Compound	System	Theory	Remark	Result
bare Co(0001)	ordered monolayer of the sulfonic acid C6H6O3S (R-SO3H → RSO3* + ½ H2, R = phenyl)	rev-vdW-DF2	this kind of calculation missed its lab check	SAM packing density with the lowest energy per adsorbate (3.17 vs 3.81 vs 4.76) 4.76 molecules/nm²
pristine Cu(110)	ordered monolayer of the phosphonic acid C18H39O3P (R-PO(OH)2 → RPO3H* + ½ H2, R = octadecyl)	r2SCAN+rVV10 on rev-vdW-DF2 geometries	this kind of calculation missed its lab check	SAM packing density with the lowest energy per adsorbate (3.19 vs 3.72 vs 4.46) 4.46 molecules/nm²
bare m-ZrO$_2$($\bar{1}$11) surface	ordered monolayer of the carboxylic acid C12H24O3 (R-COOH → RCOO* + H*, R = 11-hydroxyundecyl, H* on a surface anion)	BEEF-vdW on rev-vdW-DF2 geometries	this kind of calculation missed its lab check	molecular surface concentration (2.25 or 4.51, whichever has the lower energy per molecule) 2.25 molecules/nm²
uncoated rutile-phase GeO$_2$(110)	ordered monolayer of the amine C12H27N (R-NH2 → RNH2*, R = dodecyl)	rev-vdW-DF2	this kind of calculation missed its lab check; sensitive to the slab's thickness; at one density or more, not every molecule is bonded to the surface	SAM packing density with the lowest energy per adsorbate (2.8 vs 3.74 vs 4.2) 2.80 molecules/nm²
bare w-ZnO(10$\bar{1}$0)	ordered monolayer of the carboxylic acid C7HF5O2 (R-COOH → RCOO* + H*, R = pentafluorophenyl, H* on a surface anion)	BEEF-vdW on rev-vdW-DF2 geometries	this kind of calculation missed its lab check	SAM packing density with the lowest energy per adsorbate (2.39 vs 2.98 vs 3.98) 2.98 molecules/nm²
bare tetragonal SrTiO3(001), TiO2-ended	ordered monolayer of the amine C12H27N (R-NH2 → RNH2*, R = dodecyl)	BEEF-vdW on rev-vdW-DF2 geometries	this kind of calculation missed its lab check	molecular surface concentration (3.3 or 4.95, whichever has the lower energy per molecule) 3.30 molecules/nm²